{"compound": "FrAgSnCl5F", "space_group": "P1, triclinic", "method": "r²SCAN", "remark": "doubtful", "hole eff. mass (directional harmonic avg.) [mₑ]": 7.591}